First-principles data

Formula & System & Theory & Remark & min E_seg vs. substitutional solute in bulk CuAl2 (E_seg < 0: segregation favored) [eV] \\
\hline
P substituting for Al at the (211) twin boundary in θ-CuAl2 & one solute atom per 0.74 nm² & r²SCAN & not checked against measurements; the solute relaxes over 1 Å off that site & -0.34 \\